Simulation summary

## pristine Cu(111), ordered monolayer of the alkyne C6H10 (R-C≡CH → RCC* + ½ H2, R = butyl), 3.64 molecules per square nanometre, with 1 in the computational cell
rev-vdW-DF2 results
remark: this kind of calculation missed its lab check; such changes were mostly too negative
coating-induced work function change: -1.77 eV